Calculated properties

Q: What does r²SCAN give for InZr4Sc (No. 65)?
A: The stiffness matrix element C44 is 57.1 GPa, the stiffness matrix element C55 is 67.3 GPa and the stiffness matrix element C66 is 50.6 GPa.

Task: estimate the r2SCAN+U result for IrFeZn2O6 (No. 14).
Answer: stiffness matrix element C46 3.0 GPa

Q: What does r²SCAN give for HfCu2Ba2S5 (No. 12)?
A: The stiffness matrix element C46 is 6.6 GPa.

Task: estimate the r²SCAN result for LuKS2 (No. 166).
Answer: stiffness matrix element C11 105 GPa, stiffness matrix element C12 26.1 GPa, stiffness matrix element C13 26.0 GPa, stiffness matrix element C33 85.7 GPa, stiffness matrix element C44 31.3 GPa and stiffness matrix element C14 10.3 GPa

Q: What does r2SCAN+U give for CrP3O9 (No. 15)?
A: The stiffness matrix element C11 is 137 GPa, the stiffness matrix element C12 is 44.0 GPa, the stiffness matrix element C13 is 22.9 GPa, the stiffness matrix element C22 is 166 GPa, the stiffness matrix element C23 is 59.1 GPa and the stiffness matrix element C33 is 123 GPa.

Q: What does r²SCAN give for ordered ScAs0.5P0.5 (No. 194)?
A: The stiffness matrix element C11 is 169 GPa, the stiffness matrix element C12 is 54.2 GPa, the stiffness matrix element C13 is 59.5 GPa, the stiffness matrix element C33 is 190 GPa and the stiffness matrix element C44 is 77.6 GPa.

Q: What does r²SCAN give for tetragonal YOF (P4/nmm) (remark: elastically unstable)?
A: The stiffness matrix element C11 is 167 GPa, the stiffness matrix element C12 is 18.1 GPa, the stiffness matrix element C13 is 83.0 GPa, the stiffness matrix element C33 is 197 GPa, the stiffness matrix element C44 is -32.4 GPa and the stiffness matrix element C66 is 62.0 GPa.

Task: estimate the r²SCAN result for V2MnSe2S2 (No. 12).
Answer: stiffness matrix element C11 134 GPa, stiffness matrix element C12 31.3 GPa, stiffness matrix element C13 38.7 GPa, stiffness matrix element C22 147 GPa, stiffness matrix element C23 47.9 GPa and stiffness matrix element C33 140 GPa